Calculated properties

tetragonal TiV2Sb in P42/mmc, tetragonal, neutral vacant vanadium site (Va_V), 32-atom simulation cell by v2-sregTM -> density of electronic states g(E) within roughly 0.4 eV on either side of the Fermi level 1.157 states/eV per atom
hexagonal NbNi2Al in P63/mmc, hexagonal by DFT-LDA -> density of electronic states g(E) within roughly 0.4 eV on either side of the Fermi level 0.569 states/eV per atom
BaMg2Au in Cmcm by r²SCAN+SOC (remark: doubtful: it includes the strain energy of another functional's geometry) -> formation energy -0.5 eV atom⁻¹
Al2TaNbO8 in Cm by evGW0@r²SCAN -> calculated largest eigenvalue gap in the neighborhood of the Fermi level 6.349 eV, calculated energy gap between occupied and unoccupied states 6.349 eV
tetragonal Ta5W4Al in P4/mmm, tetragonal, (1 0 1) surface plane, 9.6 Å slab by HSE12s -> work function φ 3.9 eV
ScCuO2, (11-20) thin film, thickness ~10 Å, Y replacing the outermost Sc atoms by optPBE-vdW -> ionisation energy 3.6 eV
Ga4AlN2P3 in R3m, Si substituting for Ga (site 3 of 4), 1 in 12 by HSE03 -> density of electronic states g(E) within roughly 0.4 eV on either side of the Fermi level 0.097 states/eV per atom
trigonal Ru2Co in P-3m1, trigonal, (0001) surface plane, 18.9 Å slab by PBEsol+SOC -> work function φ 5.3 eV
shandite-type Pd3Tl2S2 by HSE06 hybrid DFT -> formation energy -0.5 eV atom⁻¹
cubic Rb2AcOsO6 in Fm-3m, cubic, (1 1 0) surface plane, 12.3 Å slab by HSE06 hybrid DFT -> calculated energy gap 0.0 eV
monoclinic Mg3ZnCd2Se3Te3 in Cm, monoclinic by r2SCAN meta-GGA -> modulus of rigidity (Hill average) 17.04 GPa, modulus of elasticity (Hill average) 45.46 GPa, frequency of the highest optical mode at Γ in the computed cell 262.6 cm-1, VRH Poisson's ratio 0.334, polycrystalline longitudinal sound velocity 3.853 km/s, aggregate shear-wave velocity VS 1.925 km/s
BaIrP in Cmce by DFT (PBEsol) -> bulk modulus B 90 GPa